First-principles data

Calculations on MnB2GeO6 (R-3) with PBEsol+U yield a highest spin moment of any atom of 4.664 μ_B.